DFT results

- WO3 (tungsten oxide) [Fd-3m]: hybrid DFT (HSE06) computed bandgap 3.90 eV; vs measured: WO3 (P21/c): band gap 2.8 eV (approximate)
- film of SrSe (100) on PbSe (100): r2SCAN+rVV10 work of separation 0.866 J/m², d_min (film–substrate) 3.09 Å, potential step due to the interface dipole -0.766 eV
- YMgPt [P-62m], (20-21) surface: DFT (r2SCAN) γ_surf 1.20 J/m²
- Pnma LaRhO3(100) on F-43m ZnS(110): r2SCAN+rVV10 with HSE06 band edges valence band step from the substrate to the film 0.965 eV, conduction band step from the substrate to the film -0.292 eV
- Fm-3m Pd(100) on I-43d Y2C3(100): r2SCAN+rVV10 work of separation 3.47 J/m², d_min (film–substrate) 2.06 Å, contact potential across the interface 2.26 eV
- NaSi2N3 [P31]: DFT (r2SCAN) lattice mismatch strain on GaN(0001) (best symmetry-preserving match) 0.8 %, minimum matching area on GaN(0001) within 2% lattice mismatch 26 Å², misfit strain for the best simple symmetry-preserving match to GaN(0001) 0.8 %, epitaxial strain on GaN(0001) (best simple match) 0.8 %
- SrAl4O7 (001) with an InSb (110) overlayer: r2SCAN+rVV10 with HSE06 band edges valence band step from the substrate to the film 2.99 eV, conduction band step from the substrate to the film -2.51 eV
- film of Cu (111) on GeF2 (101): r2SCAN+rVV10 (remark: this method failed a lab check: work of separation) work of separation 0.666 J/m²
- Fm-3m Al(111) on Pnnm CaCl2(010): r2SCAN+rVV10 with HSE06 band edges (remark: this method failed a lab check: a barrier's change between two metals on one substrate) φ_Bn 2.83 eV, φ_Bp 4.22 eV
- Nb2O5 (110)/Mo (110) interface: r2SCAN+rVV10 (remark: this method failed a lab check: a work of adhesion's change between two substrates) work of separation 1.87 J/m², work of adhesion W_ad (at most 2γ_metal) 1.87 J/m², contact angle 117 °
- ZnCdSe (Zn content 12.5%)–Zn0.5Cd0.5Se0.75Te0.25 heterointerface, coherently strained to (001)-oriented Zn0.25Cd0.75Se: HSE06 with spin–orbit coupling conduction band step from the first layer to the second layer 0.326 eV, valence band step from the second layer to the first layer -0.289 eV, computed band gap E_g of the first layer 1.44 eV, computed band gap E_g of the second layer 1.47 eV
- film of CaSe (100) on TiNiSn (100): r2SCAN+rVV10 work of separation 1.60 J/m², d_min (film–substrate) 2.50 Å, potential step due to the interface dipole -1.63 eV
- F-43m ZnTe(110) on Fm-3m Mg2Ge(110): r2SCAN+rVV10 with HSE06 band edges valence band step from the substrate to the film -0.853 eV, conduction band step from the substrate to the film 0.759 eV
- film of MgO2H2 (0001) on Ge (110), fit 2: r2SCAN+rVV10 work of separation 0.218 J/m², d_min (film–substrate) 2.53 Å, potential step due to the interface dipole -0.443 eV
- CaHfO3 (calcium hafnium oxide) [R-3], partner: Ru(0001): DFT (r2SCAN) adhesion work on the Ru(0001) surface (r2SCAN meta-GGA) 0.36 J/m², r2SCAN wetting ratio with Ru(0001) 0.06, specific interfacial energy in contact with ruthenium (0001) using the r2SCAN functional 3.43 J/m²
- P-6m2 GaSe(0001) on R-3m Bi2GeTe4(0001): r2SCAN+rVV10 with HSE06 band edges valence band step from the substrate to the film -0.315 eV, conduction band step from the substrate to the film 1.12 eV